Simulation summary

crystal	symmetry	method	formation energy per atom [eV/atom]
NaAgCrO4	Cmcm	r2SCAN+rVV10	-1.63
BNO4	P3121	DFT-HSE06	-0.55